formula & symmetry & theory & calculated minimum direct band gap [eV] \\
\hline
Na4ReO4N & I4 & HSE & 4.05 \\